Calculated properties

When antisite disorder in Nb3Al (Pm-3n) (long-range order parameter 0.75, where 1 is ordered and 0 random) is calculated with r²SCAN on PBEsol geometries, the density of states at the Fermi level is 0.92 states/(eV atom) and the energy above the perfect crystal is 0.014 eV/atom.
We ran LDA on PBEsol geometries on amorphous Mo45Si30N25 (melt-quenched) (remark: a learned potential made the glass) and found that its density of states at the Fermi level is 0.49 states/(eV atom).
We ran r²SCAN on PBEsol geometries on Hf randomly substituted for Ti in TiSi<sub>2</sub> (Fddd) (concentration 19% on the titanium sublattice, 6.2 per 100 sites overall) and found that its density of states at the Fermi level is 0.34 states/(eV atom).
We ran r²SCAN on a substrate-free layer, 1.11 nm thick, parallel to the (001) plane of NiSi (Pnma) (16-atomic-layer slab, Si-terminated on both sides, unrelaxed spacing of 0.59 Å to the subsurface Ni layer, ordered H adlayer of 5.9 atoms/nm² on the top surface) and found that its density of states at the Fermi level (per atom of the conductor) is 0.352 states/(eV atom).
We ran LDA on PBEsol geometries on amorphous Mo36Si24N40 (melt-quenched) (remark: a learned potential made the glass) and found that its density of states at the Fermi level is 0.38 states/(eV atom).
We ran r²SCAN on a substrate-free layer, 1.05 nm thick, parallel to the (100) plane of OsAl (Pm-3m) (7 atomic planes thick, aluminum outermost on each side) and found that its density of states at the Fermi level is 0.536 states/(eV atom).
When Ni<sub>5</sub>Al<sub>3</sub> in amorphous form (melt-quenched, spin-polarised run started ferromagnetic) is calculated with r²SCAN on PBEsol geometries (remark: this functional tends to overestimate metals' moments; a learned potential made the glass), the density of states at the Fermi level is 0.58 states/(eV atom) and the energy above the Cmmm crystal is 0.182 eV/atom.
We ran GGA-PBEsol on Pd randomly substituted for Ni in NiAl (Pm-3m) (concentration 50% on the nickel sublattice, 25.0 per 100 sites overall) and found that its density of states at the Fermi level is 0.35 states/(eV atom).
We ran RPBE on rescaled r²SCAN geometries on a substrate-free layer, 3.11 nm thick, parallel to the (110) plane of CuAl<sub>2</sub> (I4/mcm) (29 atomic layers, Al termination on both faces, as-cut d<sub>12</sub> = 1.35 Å to the subsurface Al layer, ordered F overlayer on the top face, coverage 4.9 atoms nm⁻²) and found that its density of states at the Fermi level (per atom of the conductor) is 0.327 states/(eV atom).
When a free-standing 1.9 nm thick (10-11) film of Re (P63/mmc) (18 atomic layers, both faces Re-terminated and cut 0.35 Å above the next layer) is calculated with r²SCAN, the density of states at the Fermi level is 0.817 states/(eV atom).
We ran PBEsol on rescaled r²SCAN geometries on a substrate-free layer, 1.96 nm thick, parallel to the (0001) plane of Ta<sub>2</sub>N (P-3m1) (atomic layers: 12, termination: Ta on N (both surfaces), as-cut outer layer spacing: 1.26 Å) and found that its density of states at the Fermi level is 0.514 states/(eV atom).
When a substrate-free layer, 2.83 nm thick, parallel to the (001) plane of Os<sub>2</sub>Al<sub>3</sub> (I4/mmm) (atomic layers: 20, termination: Al on Os (both surfaces), as-cut outer layer spacing: 1.26 Å) is calculated with RPBE on rescaled r²SCAN geometries, the density of states at the Fermi level is 0.301 states/(eV atom).